Calculated properties

At the scalar-relativistic r²SCAN level, a pair of neutral Mo and Lu atoms in vacuum (lowest electronic state identified) shows an energy of the next electron configuration found above the lowest at 1.8 Å separation of 0.65 eV, an energy of the next electron configuration found above the lowest at 2 Å separation of 0.87 eV and an energy of the next electron configuration found above the lowest at 2.2 Å separation of 0.55 eV. At the scalar-relativistic r²SCAN level, an isolated pair of neutral Y and Lu atoms (lowest electronic state found) shows an energy of the next electron configuration found above the lowest at 0.9 Å separation of 0.14 eV, an energy of the next electron configuration found above the lowest at 1 Å separation of 0.58 eV, an energy of the next electron configuration found above the lowest at 1.1 Å separation of 0.58 eV, an energy of the next electron configuration found above the lowest at 1.2 Å separation of 0.02 eV, an energy of the next electron configuration found above the lowest at 1.3 Å separation of 0.60 eV and an energy of the next electron configuration found above the lowest at 1.4 Å separation of 0.68 eV. According to scalar-relativistic r²SCAN, an isolated pair of neutral Ga and Xe atoms (lowest electronic state found) has an energy of the next electron configuration found above the lowest at 0.3 Å separation of 0.51 eV, an energy of the next electron configuration found above the lowest at 0.5 Å separation of 0.92 eV, an energy of the next electron configuration found above the lowest at 0.6 Å separation of 0.03 eV, an energy of the next electron configuration found above the lowest at 0.7 Å separation of 0.02 eV, an energy of the next electron configuration found above the lowest at 0.8 Å separation of 0.29 eV and an energy of the next electron configuration found above the lowest at 0.9 Å separation of 0.72 eV. According to scalar-relativistic r²SCAN, a pair of neutral C and Co atoms in vacuum (lowest electronic state identified) has an energy of the next electron configuration found above the lowest at 0.35 Å separation of 0.16 eV, an energy of the next electron configuration found above the lowest at 0.4 Å separation of 0.33 eV, an energy of the next electron configuration found above the lowest at 0.45 Å separation of 0.46 eV, an energy of the next electron configuration found above the lowest at 0.5 Å separation of 0.44 eV, an energy of the next electron configuration found above the lowest at 0.6 Å separation of 0.57 eV and an energy of the next electron configuration found above the lowest at 1.4 Å separation of 0.57 eV. According to scalar-relativistic r²SCAN, an isolated pair of neutral Ga and Ir atoms (lowest electronic state found) has an energy of the next electron configuration found above the lowest at 1.5 Å separation of 0.30 eV, an energy of the next electron configuration found above the lowest at 1.6 Å separation of 0.16 eV, an energy of the next electron configuration found above the lowest at 1.8 Å separation of 0.80 eV and an energy of the next electron configuration found above the lowest at 2.2 Å separation of 0.63 eV. According to scalar-relativistic r²SCAN, an isolated pair of neutral Cr and Tc atoms (lowest electronic state found) has an energy of the next electron configuration found above the lowest at 1.8 Å separation of 0.56 eV. According to scalar-relativistic r²SCAN, a pair of neutral Sc and Mo atoms in vacuum (lowest electronic state identified) has an energy of the next electron configuration found above the lowest at 1.8 Å separation of 0.73 eV and an energy of the next electron configuration found above the lowest at 2 Å separation of 0.72 eV. According to scalar-relativistic r²SCAN, an isolated pair of neutral Se and Pd atoms (lowest electronic state found) has an energy of the next electron configuration found above the lowest at 0.3 Å separation of 0.93 eV, an energy of the next electron configuration found above the lowest at 0.4 Å separation of 0.04 eV, an energy of the next electron configuration found above the lowest at 1 Å separation of 0.09 eV, an energy of the next electron configuration found above the lowest at 1.1 Å separation of 0.27 eV, an energy of the next electron configuration found above the lowest at 1.2 Å separation of 0.29 eV and an energy of the next electron configuration found above the lowest at 1.3 Å separation of 0.66 eV. According to scalar-relativistic r²SCAN, a pair of neutral Mg and Os atoms in vacuum (lowest electronic state identified) has an energy of the next electron configuration found above the lowest at 1.4 Å separation of 0.44 eV, an energy of the next electron configuration found above the lowest at 1.5 Å separation of 0.87 eV, an energy of the next electron configuration found above the lowest at 1.6 Å separation of 0.57 eV, an energy of the next electron configuration found above the lowest at 1.8 Å separation of 0.01 eV, an energy of the next electron configuration found above the lowest at 2 Å separation of 0.52 eV and an energy of the next electron configuration found above the lowest at 2.2 Å separation of 0.41 eV. At the scalar-relativistic r²SCAN level, an isolated pair of neutral Ti and W atoms (lowest electronic state found) shows an energy of the next electron configuration found above the lowest at 2 Å separation of 0.46 eV. According to scalar-relativistic r²SCAN, an isolated pair of neutral B and Ag atoms (lowest electronic state found) has an energy of the next electron configuration found above the lowest at 0.25 Å separation of 0.41 eV, an energy of the next electron configuration found above the lowest at 0.3 Å separation of 0.86 eV, an energy of the next electron configuration found above the lowest at 0.6 Å separation of 0.27 eV, an energy of the next electron configuration found above the lowest at 0.7 Å separation of 0.53 eV, an energy of the next electron configuration found above the lowest at 0.8 Å separation of 0.49 eV and an energy of the next electron configuration found above the lowest at 0.9 Å separation of 0.43 eV. At the scalar-relativistic r²SCAN level, a pair of neutral Mn and Xe atoms in vacuum (lowest electronic state identified) shows an energy of the next electron configuration found above the lowest at 1.4 Å separation of 0.36 eV, an energy of the next electron configuration found above the lowest at 1.5 Å separation of 0.19 eV, an energy of the next electron configuration found above the lowest at 1.6 Å separation of 0.07 eV, an energy of the next electron configuration found above the lowest at 1.8 Å separation of 0.19 eV, an energy of the next electron configuration found above the lowest at 2 Å separation of 0.59 eV and an energy of the next electron configuration found above the lowest at 2.2 Å separation of 0.56 eV.